- Sc4SiSeS2 in #10: r²SCAN mean Sc Bader volume 11.1 Å3, mean Si Bader volume 28.8 Å3, mean Se Bader volume 28.2 Å3, mean S Bader volume 25.8 Å3